Formula	Case	Theory	Remark	E_diss at 0 K [eV]
breakup of the free AlCl(SH)⁻ ion into separated AlCl and SH⁻ fragments	-	ωB97M-V//ωB97X-D3(BJ)	not checked against measurements	1.80
dissociation of SnH2F⁻ into SnHF and H⁻ in the gas phase	-	ωB97M-V//ωB97X-D3(BJ)	not checked against measurements	3.12
gas-phase reaction HSO2⁻ → S(O)H⁻ + O	-	ωB97M-V//ωB97X-D3(BJ)	not checked against measurements	5.08
the gas-phase dissociation MnCpF⁺ → MnCp⁺ + F	-	ωB97M-V//ωB97X-D3(BJ)	not checked against measurements	3.96
dissociation of gaseous B(CF3)Cl2⁺ into B(CF3)Cl and Cl⁺	-	ωB97M-V//ωB97X-D3(BJ)	not checked against measurements	7.11
gas-phase dissociation Al(NEtMe)3⁺ → Al(NEtMe)2 + NEtMe⁺ (rearranged)	-	ωB97M-V//ωB97X-D3(BJ)	not checked against measurements	1.89
gas-phase reaction BOBr⁻ → BO⁻ + Br	-	ωB97M-V//ωB97X-D3(BJ)	not checked against measurements	2.13
breakup of the free Zn(OH)2⁻ ion into separated Zn(OH) and OH⁻ fragments	-	ωB97M-V//ωB97X-D3(BJ)	not checked against measurements	2.69
the gas-phase dissociation HfH(NMe2)3⁺ → HfH(NMe2)2 + NMe2⁺	-	ωB97M-V//ωB97X-D3(BJ)	not checked against measurements; a ground state's spin is unsure; the ion is taken intact, though it has a lower isomer	5.74
gas-phase dissociation InCpCl2⁺ (rearranged) → InCl2 + Cp⁺	-	ωB97M-V//ωB97X-D3(BJ)	not checked against measurements	2.09
reaction C2HCl3⁺(g) → CHClCCl⁺(g) + Cl(g)	parent molecule: trichloroethylene	ωB97M-V//ωB97X-D3(BJ)	not checked against measurements	3.19
gas-phase dissociation ZnMe(NEt2)⁻ → Zn(NEt2) + CH3⁻	-	ωB97M-V//ωB97X-D3(BJ)	not checked against measurements; the ion is at best metastable	2.80
gas-phase dissociation SiH2(PMe3)⁻ (in loosely held pieces) → SiH(PMe3) + H⁻	-	ωB97M-V//ωB97X-D3(BJ)	not checked against measurements; the ion is at best metastable; a dipole-bound anion wouldn't show in this basis	2.13
gas-phase dissociation Ru(allyl)I(CO)2⁺ → Ru(allyl)I(CO) + CO⁺	-	ωB97M-V//ωB97X-D3(BJ)	not checked against measurements	7.61
the gas-phase dissociation IrCp(CO)(NMe3)⁻ (in loosely held pieces) → IrCp(NMe3)⁻ (rearranged) + CO	-	ωB97M-V//ωB97X-D3(BJ)	not checked against measurements	2.71
the gas-phase dissociation BMe2F⁺ → BMe2⁺ + F	-	ωB97M-V//ωB97X-D3(BJ)	not checked against measurements	2.85
dissociation of AsBr2⁻ into AsBr and Br⁻ in the gas phase	-	ωB97M-V//ωB97X-D3(BJ)	not checked against measurements; a ground state's spin is unsure	1.19
gas-phase dissociation InMe2(PH3)⁺ → InMe2⁺ + PH3	-	ωB97M-V//ωB97X-D3(BJ)	not checked against measurements	0.78
gas-phase dissociation MoCl5(AsH3)⁺ (in loosely held pieces) → MoCl5⁺ + AsH3	-	ωB97M-V//ωB97X-D3(BJ)	not checked against measurements	1.95
gas-phase dissociation TaCl5(C2H4)⁺ (rearranged) → TaCl5 + C2H4⁺	-	ωB97M-V//ωB97X-D3(BJ)	not checked against measurements	1.20
dissociation of gaseous SO2Cl2⁺ into SOCl2 and O⁺	-	ωB97M-V//ωB97X-D3(BJ)	not checked against measurements	5.93
gas-phase dissociation InMe(OEt)⁺ → InMe⁺ + OEt	-	ωB97M-V//ωB97X-D3(BJ)	not checked against measurements; a structure keeps a stray imaginary mode	2.79
gas-phase dissociation SnH2Ph⁺ → SnHPh⁺ + H	-	ωB97M-V//ωB97X-D3(BJ)	not checked against measurements	3.03
the gas-phase dissociation RhCp(CO)(PMe3)⁻ → Rh(CO)(PMe3) + Cp⁻	-	ωB97M-V//ωB97X-D3(BJ)	not checked against measurements; the ion is at best metastable; a dipole-bound anion wouldn't show in this basis	1.66